## gas-phase reaction SnMe3(OiPr) → SnMe3(OH) + propene
ωB97M-V//PBE0-D3(BJ) results
remark: not checked against measurements
ΔH(298 K) of reaction: 60.6 kJ mol⁻¹
reaction Gibbs free energy at 298 K and 1 bar: 6 kJ mol⁻¹
reaction Gibbs free energy at 500 K and 1 bar: -34 kJ mol⁻¹
reaction Gibbs free energy at 700 K and 1 bar: -73 kJ mol⁻¹

## iridium (space group Fm-3m), substrate-free layer, 1.78 nm thick, parallel to the (111) plane, slab of 8 atomic layers, ordered O adlayer (7.8 atoms/nm²) on the top surface, 300 K, transport along [10-1]
PBEsol + non-self-consistent spin-orbit coupling on rescaled r²SCAN geometries results
remark: not checked against measurements
width-normalised Sharvin conductance G_Sh/W: 29.0 G₀/nm
G_ballistic/A: 1.27 ×10¹⁵ S/m²
ratio of ballistic conductance per cross-sectional area to that of the bulk: 0.653
(σ/τ)/(σ/τ)_bulk at equal constant τ: 0.440
ballistic conductance relative to the clean film along the same crystal direction: 0.768

## indium gallium oxide (amorphous, 3 In per 1 Ga), In atom (bonded to 6 O at 2.03 to 2.38 Å), pristine, quenched model 3
r2SCAN results
remark: such values missed their lab check, which had only other elements; a learned potential made the glass
¹¹⁵In NQCC (C_Q): -199 MHz
electric field gradient asymmetry parameter: 0.78

## gas-phase reaction Al(CH3)2Cl + HCl → Al(CH3)Cl2 + CH4
ωB97X-D3(BJ) results
Al–C bond distance (reacting bond, first reactant): 1.94 Å
Al-C Mayer BO (reacting bond, reactant 1): 1.10
Al Hirshfeld charge (first reactant): 0.58 e
second reactant's reacting H–Cl bond length: 1.28 Å
MBO(H–Cl) for the reacting bond in the second reactant: 0.99

## monoclinic (P21/c) Hf0.5Zr0.5O2 with Y on 3.12% of the cation sites, Sc on 3.12% of the cation sites and compensating vacancies on 1.56% of the O sites, stress-free, one quasi-random Hf15Zr15YScO63 cell
r²SCAN+rVV10 results
remark: not checked against measurements
shortest cell edge in the pseudocubic setting: 5.125 Å
intermediate pseudocubic lattice constant: 5.212 Å
longest pseudocubic lattice constant: 5.276 Å

## Σ57 (445)[1-10] symmetric tilt grain boundary in fcc Rh
LAK + Landauer transport results
remark: the same calculation in r2SCAN missed its lab check
ASR (area-specific resistance): 0.226 fΩ m²
mean electron reflectivity: 33.6 %
Landauer conductance divided by cross-sectional area: 1.490 ×10¹⁵ S/m²

## a-HfO2 slab with 6.7 surface OH per nm², tetrakis(ethylmethylamido)hafnium adsorbed on a full inhibitor layer of (dimethylamino)trimethylsilane (bound by SiMe3(NMe2) + H* → SiC3H9* + C2H7N; 2.5 per nm²), less one molecule per cell,, 1.19 nm² of surface per supercell
r²SCAN+rVV10 results
remark: crowded by its periodic images; one patch of a glass that a learned potential made
nearest-neighbor distance from the molecule's H to surface Hf: 3.14 Å
z-position of the precursor Hf relative to the top heavy atom of the undisturbed layer: 0.4 Å
Bader net charge of the adsorbate: 0.01 e

## W_2 cluster on Si(100)-(2×1) with H on both dimer atoms, one apiece, putative global minimum, including any reaction with the surface
rev-vdW-DF2 results
remark: the same calculation in r2SCAN+rVV10 missed its lab check; an atom lies within the surface; includes the cost of raising sunken adatoms to the surface; it reacts with the surface, and a lower structure may well be missing
average adatom–adatom binding energy per atom of the cluster, isolated-adatom reference (positive = attractive): 1.34 eV

## formation of MoO(OH)* and Cl* from MoO(OH)Cl* on the Mo/N-terminated β-Mo2N(001) slab
harmonic transition-state theory on RPBE//rev-vdW-DF2 results
lg(k_fwd/s⁻¹) at 200 °C: 11.1
lg(k_fwd/s⁻¹) at 300 °C: 11.3
lg(k_fwd/s⁻¹) at 400 °C: 11.5
log10 k_b (s⁻¹ per site, unit coverages) at 300 °C: 9.1

## gaseous TaF4Cl
PBE0-D3(BJ) results
molecular dipole: 0.77 D
highest occupied molecular orbital eigenvalue, ε_HOMO: -10.50 eV
calculated HOMO/LUMO gap, ΔE_H-L: 7.67 eV
zero-point energy (ZPE): 26.9 kJ mol⁻¹
standard-state entropy at 298 K: 370 J/(mol K)
harmonic wavenumber of the strongest infrared band: 662 1/cm

## aqueous oxidation of the Si-Si bond of Si(OH)-Si under the dimer of a nine-atom cage cut from Si(100) and capped with H (a cluster model of silicon) by H2O2, 3 additional explicit water molecules, 1 M etchant, stepwise oxidation
B3LYP-D4/C-PCM results
remark: this method missed its lab check
free energy difference at 25 °C between the two points that fix the ωB97M-V barrier (upper minus lower): 91.0 kJ mol⁻¹

## aluminum(III) oxide (space group R-3c), α-Al2O3 structure type, shear plane (11-20), shear direction [1-100], other σ_ij = 0
r2SCAN results
remark: past the first instability in r2SCAN
Al-O bond length (most elongated bond of this type) under a shear strain of 17.5%: 2.287 Å
Al-O bond length (most elongated bond of this type) under a shear strain of 19.2%: 2.373 Å
Al-O bond length (most elongated bond of this type) under a shear strain of 21%: 2.469 Å

## Si substituting for Mo at the coincidence interface of tetragonal MoSi2(110) with Si-terminated 3C-SiC(111), one antisite atom per 0.71 nm², matched at 4:9 surface cells, rotated by 0.1°, SiC strained by -2% and -2.3%
RPBE results
remark: the same calculation in r2SCAN missed its lab check; an idealized interface, with no sites tried inside the SiC
ΔW_sep per antisite (Rice–Wang), antisite on the MoSi2 fracture surface, negative if embrittling: -0.94 eV

## reaction Al(CH3CH(CH2)CH3)2(CH2CHCH2)* → Al(CH3CH(CH2)CH3)(CH2CHCH2)* + CH3CH(CH2)CH3* on Al/Ni-terminated NiAl(110)
r²SCAN+rVV10//rev-vdW-DF2 results
remark: the same calculation in rev-vdW-DF2 missed its lab check; the barrier may be far too high, as the path may not begin at the reactant's lowest pose
E_a from the adsorbed reactant: 0.41 eV
E_TS − E(gas-phase reactant): -1.42 eV

## single Y atom on freestanding monolayer h-BN with a single B vacancy whose 3 rim atoms are exchanged for O, adsorbed state, 71-atom supercell of the sheet
HSE06+rVV10 on r²SCAN+rVV10 geometries results
highest occupied eigenvalue aligned to the electrostatic vacuum potential on the atom's side: -3.33 eV
LUMO energy relative to the vacuum level on the atom's side: -1.80 eV

## the gas-phase dissociative electron attachment e⁻ + SnHBr → SnBr⁻ + H
r²SCAN-D4//ωB97X-D3(BJ) results
remark: not checked against measurements
thermodynamic threshold (T = 0 K): 0.94 eV

## amorphous 2:1:1 indium-gallium-zinc oxide, Zn atom (bonded to 4 O; 3.88 Å from the defect) at interstitial H (charge -1; as H on metal; nearest metals Zn at 1.6 Å, Ga at 1.8 Å, In at 3.0 Å, In at 3.2 Å and Zn at 3.3 Å)
r2SCAN results
remark: such values missed their lab check; a learned potential made the glass; usually not the lowest form at this charge
C_Q (e²qQ/h) of ⁶⁷Zn: -15.1 MHz
electric field gradient asymmetry parameter: 0.59

## gaseous AlCl(OtBu), name: (tert-butoxo)chloroaluminium
ωB97M-V without VV10//ωB97X-D3(BJ) results
remark: not checked against measurements
static electronic polarizability (α_xx + α_yy + α_zz)/3: 14.8 Å³

## gas-phase reaction ZnMe(vinyl) → ZnMe + vinyl
a collision-limit estimate on ωB97M-V//PBE0-D3(BJ) results
remark: not checked against measurements
upper limit of log10 k∞ (k∞ in s⁻¹) at 200 °C: -19.4
upper limit of log10 k∞ (k∞ in s⁻¹) at 300 °C: -12.8
upper limit of log10 k∞ (k∞ in s⁻¹) at 400 °C: -8.2

## 4H-polytype SiC(11-20) otherwise covered by H, reaction SiH4(g) → SiH3* + H* (dissociative adsorption; SiH3 goes to the C atom and H to the Si atom) at two bonded surface atoms (bare Si and bare C), slab model with a 1.07 nm² lateral cell
r²SCAN+rVV10 results
remark: not checked against measurements
precursor-state adsorption energy before reaction (negative = bound): -0.39 eV
reaction energy relative to the separated reactants: -2.72 eV

## Mo (space group Im-3m), solute W on the (110) surface, unreconstructed, with the step along [1-11], on the vicinal (5 4 -1) surface with terraces 11.5 Å wide, one W per 8.1 Å of step, with W as an adatom on the terrace
PBEsol results
magnetic moment on the W atom: 0.0 Bohr magnetons

## polar o-phase of Hf0.5Zr0.5O2 (Pca2₁), (001) layer under equibiaxial strain of -2%, one Hf16Zr16O64 special quasi-random cell, domain-wall-free polarization reversal through the tetragonal phase
LDA results
remark: the same calculation in r2SCAN+rVV10 missed its lab check; real films switch at far lower fields
intrinsic coercive field for forward switching, from the steepest slope of the energy path: 15.0 MV/cm
intrinsic coercive field from the maximum slope of the switching path, backward: 15.0 MV/cm

## amorphous InGaZnO4, In atom (bonded to 5 O and 1 H; to 6 O without the defect; 2.21 Å from the defect) at an O vacancy holding two H (charge +2; as one H on metal and a hydroxyl; the missing O was bonded to 1 In and 2 Ga; nearest metals Ga at 1.9 Å, Ga at 2.1 Å, In at 2.3 Å, Zn at 2.9 Å and Zn at 3.1 Å)
HSE06 on r²SCAN geometries results
remark: such values missed their lab check, which had only other elements; a learned potential made the glass; includes a lasting rearrangement of the glass; the sign means little, as η is near 1
¹¹⁵In NQCC (C_Q): -240 MHz

## N adsorbed on clean Ni(100), coverage 8.3 nm⁻², periodic surface cell, 0.96 nm² in area
r²SCAN+rVV10 results
remark: from a provisional projection; its electronic state is in doubt
⟨ICOHP⟩ of N–Ni bonds, added N bound to 4 Ni: -3.65 eV
average covalent bond order ICOBI between N and Ni for newly added N bonded to 4 Ni: 0.48